Calculated properties

Formula; Symmetry; System; Method; Remark; Result
Si2 V1 Zr1; Pmmm; -; DFT-LDA; -; "N(E) within ~0.2 eV of E_F 0.742 states/eV per atom; mean Fermi speed 3.760 10⁵ m/s"
Hf2 Se6 V1; -; freestanding sheet, isotropic in-plane strain of +1%; WC; -; "N(E) within ~0.2 eV of E_F 0.555 states/eV per atom; spin polarization around the Fermi energy 85.15 %; largest on-site spin moment 1.222 μB"
TaSe2; -; sheet, -3% uniaxial strain along a shortest lattice vector; GGA-PBEsol; -; "N(E) within ~0.2 eV of E_F 0.790 states/eV per atom; E(ε) − E(0) 10.28 meV per atom; 2D uniaxial stress σ (positive in tension) -3.151 N/m"
ordered Ta0.5Nb0.5N; P-6m2; -; vdW-DF-cx; doubtful; N(E) within ~0.2 eV of E_F 0.066 states/eV per atom
Ir2 Ni3 Ru1 Si3; Amm2; -; GGA-PBE; -; N(E) within ~0.2 eV of E_F 0.508 states/eV per atom
osmium (Os); P63/mmc; -; DFT-LDA; -; "N(E) within ~0.2 eV of E_F 0.595 states/eV per atom; mean Fermi speed 7.966 10⁵ m/s"
TiBr3; -; sheet, +0.75% uniaxial strain along a shortest lattice vector; GGA-PBE; -; "N(E) within ~0.2 eV of E_F 0.491 states/eV per atom; spin polarization around the Fermi energy 99.96 %; largest on-site spin moment 0.744 μB; E(ε) − E(0) 0.267 meV per atom; 2D uniaxial stress σ (positive in tension) 0.191 N/m"
Ag1 Au1 Ga2; Fm-3m; at the lattice parameters of AuScGa2; GGA-PBE; -; "N(E) within ~0.2 eV of E_F 0.357 states/eV per atom; mean Fermi speed 11.62 10⁵ m/s"
Ba1 O4 Rh1 Sr1; I4mm; (001) in-plane biaxial strain of +1.2%; GGA-PBE; doubtful; "N(E) within ~0.2 eV of E_F 0.560 states/eV per atom; spin polarization around the Fermi energy -39.24 %; largest on-site spin moment 0.565 μB"
AlB3N2P2; Cm; -; revPBE+D3(BJ); -; N(E) within ~0.2 eV of E_F 0.170 states/eV per atom
S2 Se2 Sn1 Ta1; P3m1; -; rev-vdW-DF2; -; N(E) within ~0.2 eV of E_F 0.498 states/eV per atom
Co3 Fe5 Pd2; P4/mmm; -; r²SCAN; -; "N(E) within ~0.2 eV of E_F 0.497 states/eV per atom; spin polarization around the Fermi energy -52.28 %; largest on-site spin moment 3.239 μB"
Ti2CCd MAX phase; -; -; SCAN; -; N(E) within ~0.2 eV of E_F 0.510 states/eV per atom
B2 Lu1 Ru3; P6/mmm; -; WC; -; N(E) within ~0.2 eV of E_F 0.620 states/eV per atom
Hf3 Pb1 Zr4; Pmm2; -; r2SCAN+rVV10; -; N(E) within ~0.2 eV of E_F 0.875 states/eV per atom
ε-FeSi-type nickel monosilicide; -; -; rSCAN; -; N(E) within ~0.2 eV of E_F 0.310 states/eV per atom
HfAg; P4/nmm; -; GGA-PBEsol; -; "N(E) within ~0.2 eV of E_F 0.521 states/eV per atom; mean Fermi speed 4.785 10⁵ m/s"
Bi1 Mg1 Re1 Sb1; I4/mmm; -; WC; -; N(E) within ~0.2 eV of E_F 0.772 states/eV per atom
Ag1 Au1 Pb1 Pd1; R-3m; at 5 GPa; GGA-PBE; -; N(E) within ~0.2 eV of E_F 0.325 states/eV per atom
NaCl-type tin arsenide; -; -; revPBE; -; "N(E) within ~0.2 eV of E_F 0.320 states/eV per atom; mean Fermi speed 14.71 10⁵ m/s; direction-averaged ω_p 8.845 eV; bulk resistivity × MFP, directional mean 9.320 10⁻¹⁶ Ω m²"
Al1 Na1 Pt3; P6/mmm; -; revPBE; doubtful; N(E) within ~0.2 eV of E_F 0.325 states/eV per atom
IrIn; Pm-3m; -; r²SCAN; -; "N(E) within ~0.2 eV of E_F 0.567 states/eV per atom; mean Fermi speed 3.173 10⁵ m/s"
Mo1 W5; Cmmm; -3% axial strain along [100] at fixed cross-section; GGA-PBE; doubtful: the k-mesh, or the interpolation on it, may be too coarse; N(E) within ~0.2 eV of E_F 0.510 states/eV per atom
Sb2 Sr1 Zn2; P-3m1; uniaxially strained by +3% along [11-20]; RPBE; doubtful; N(E) within ~0.2 eV of E_F 0.044 states/eV per atom